Simulation summary

Fe-Rh-Co compound Fe2RhCo (Cmmm, no. 65) by DFT-PBEsol → formation energy from the elements 0.01 eV per atom
ordered NaCl0.8Br0.2 (I4/mmm, no. 139) by DFT (r2SCAN) → formation energy from the elements -2.05 eV per atom